Computed values

crystal, system, method, remark, thermochemical threshold Eth(0 K) [eV]
ionizing collision of an electron with a free CuCl2 molecule producing CuCl + Cl⁺ + 2e, -, PBE0-D3(BJ)//ωB97X-D3(BJ), not checked against measurements; the double hybrid and the other functionals disagree, 15.73
gas-phase dissociative ionization e⁻ + CrO2HEt → Cr(O)HEt + O⁺ + 2 e⁻, -, ωB97M-V//ωB97X-D3(BJ), "not checked against measurements; unsure, as CCSD(T) disagrees; the double hybrid and the other functionals disagree", 18.55
gas-phase DEA channel H3PO4 + e⁻ → PO(OH)2⁻ + OH, parent molecule: phosphoric acid, CCSD(T)//ωB97X-D3(BJ), not checked against measurements, 2.79
F⁺ + CF2OCFCF2 + 2e⁻ channel in electron ionization of gaseous CF3OCF=CF2, parent molecule: perfluoro(methyl vinyl ether), r2SCAN-D4//ωB97X-D3(BJ), -, 22.83
gas-phase ion-pair formation e⁻ + GaMe(OMe) → Ga(OMe)⁺ + CH3⁻ + e⁻, -, PBE0-D3(BJ)//ωB97X-D3(BJ), not checked against measurements, 9.86
gas-phase dissociative electron attachment e⁻ + As(vinyl)2 → As(vinyl)⁻ + C2H3, -, r2SCAN-D4//ωB97X-D3(BJ), not checked against measurements, 1.89
the gas-phase dissociative ionization e⁻ + MnMe(CO)2 → Mn(CO)2⁺ + CH3 + 2 e⁻, -, r2SCAN-D4//ωB97X-D3(BJ), not checked against measurements, 8.77
gas-phase EI fragmentation SnFBr + e⁻ → [SnBr]⁺ + F + 2e⁻, -, CCSD(T)//ωB97X-D3(BJ), not checked against measurements, 12.15
the gas-phase ion-pair formation e⁻ + Si2Br6 → SiBr3⁺ + SiBr3⁻ + e⁻, parent molecule: hexabromodisilane, PBE0-D3(BJ)//ωB97X-D3(BJ), not checked against measurements, 7.73
gas-phase EI fragmentation HfOF2 + e⁻ → [HfOF]⁺ + F + 2e⁻, -, PBE0-D3(BJ)//ωB97X-D3(BJ), not checked against measurements, 14.00
the gas-phase dissociative electron attachment e⁻ + CHBr3 → CHBr2⁻ + Br, -, CCSD(T)//ωB97X-D3(BJ), not checked against measurements, 0.79
the gas-phase dissociative electron attachment e⁻ + Rh(PMe3) → Rh⁻ + PMe3, -, CCSD(T)//ωB97X-D3(BJ), not checked against measurements; an atom's spin-orbit lowering may be too small, 1.13
gas-phase dissociative electron attachment e⁻ + InMe(NH2)2 → InMe(NH2) + NH2⁻, -, B2GP-PLYP-D3(BJ)//ωB97X-D3(BJ), not checked against measurements, 2.46
ionizing collision of an electron with a free SnCl3(NiPr2) molecule producing SnCl2(NiPr2) + Cl⁺ + 2e, -, r2SCAN-D4//ωB97X-D3(BJ), not checked against measurements, 16.15
the gas-phase dissociative electron attachment e⁻ + Ph → C6H4 (SMILES c1ccccc#1) + H⁻, parent molecule: phenyl radical, ωB97M-V//ωB97X-D3(BJ), not checked against measurements, 2.87
gas-phase dissociative ionization e⁻ + HfCp2Br2 → HfCp2Br⁺ + Br + 2 e⁻, -, B2GP-PLYP-D3(BJ)//ωB97X-D3(BJ), not checked against measurements, 9.96
gas-phase dissociative electron attachment e⁻ + InMe(OMe)2 → InMe(OMe) + OCH3⁻, -, CCSD(T)//ωB97X-D3(BJ), not checked against measurements, 1.65
gas-phase electron-impact dissociative ionization In(PH3) + e⁻ → In⁺ + PH3 + 2e⁻, -, PBE0-D3(BJ)//ωB97X-D3(BJ), not checked against measurements, 5.99
"the gas-phase dissociative ionization e⁻ + 1,3-C4H6 → CH2CHCHCH⁺ (rearranged) + H + 2 e⁻", "parent molecule: 1,3-butadiene", CCSD(T)//ωB97X-D3(BJ), -, 11.84
gas-phase EI fragmentation BaI2 + e⁻ → [BaI]⁺ + I + 2e⁻, -, CCSD(T)//ωB97X-D3(BJ), not checked against measurements, 8.78
gas-phase dissociative electron attachment e⁻ + Si(OH)(OEt) → Si(OH)⁻ + OEt, -, CCSD(T)//ωB97X-D3(BJ), not checked against measurements; a structure keeps a stray imaginary mode, 4.44
ion-pair process e⁻ + RuH2(CO)3 → [RuH2(CO)2]⁻ + [CO]⁺ + e⁻ (gas phase), -, ωB97M-V//ωB97X-D3(BJ), not checked against measurements, 14.29
the gas-phase dissociative ionization e⁻ + Mg(EtCp) → Mg⁺ + EtCp + 2 e⁻, -, ωB97M-V//ωB97X-D3(BJ), not checked against measurements, 9.29
gas-phase dissociative electron attachment e⁻ + Hf(NH2)(NMe2)3 → Hf(NH2)(NMe2)2 + NMe2⁻, -, B2GP-PLYP-D3(BJ)//ωB97X-D3(BJ), not checked against measurements, 3.69
gas-phase EI fragmentation ReS2 + e⁻ → [ReS]⁺ + S + 2e⁻, -, PBE0-D3(BJ)//ωB97X-D3(BJ), not checked against measurements, 13.05
F⁻ + SiF⁺ ion-pair channel of gas-phase SiF2 under electron impact, -, B2GP-PLYP-D3(BJ)//ωB97X-D3(BJ), not checked against measurements, 10.53
the gas-phase dissociative electron attachment e⁻ + MoO2Cl → MoO2 + Cl⁻, -, CCSD(T)//ωB97X-D3(BJ), not checked against measurements; some of this molecule's thresholds have a large triples correction, 1.08
dissociative electron capture by gaseous CClI2 to give CI2 + Cl⁻, -, B2GP-PLYP-D3(BJ)//ωB97X-D3(BJ), not checked against measurements, -0.40
the gas-phase ion-pair formation e⁻ + WO2Me → WO2⁻ + CH3⁺ + e⁻, -, B2GP-PLYP-D3(BJ)//ωB97X-D3(BJ), not checked against measurements; spin-contaminated, 11.21
gas-phase dissociative ionization e⁻ + Co(tmeda) → Co⁺ + tmeda + 2 e⁻, tmeda: tetramethylethylenediamine, r2SCAN-D4//ωB97X-D3(BJ), not checked against measurements; a ground state's spin is unsure, 9.16
the gas-phase dissociative ionization e⁻ + RuFCl3 → RuFCl2⁺ + Cl + 2 e⁻, -, B2GP-PLYP-D3(BJ)//ωB97X-D3(BJ), not checked against measurements; a ground state's spin is unsure, 12.10
ionizing collision of an electron with a free ZrClBr3 molecule producing ZrClBr2 + Br⁺ + 2e, -, B2GP-PLYP-D3(BJ)//ωB97X-D3(BJ), not checked against measurements, 15.99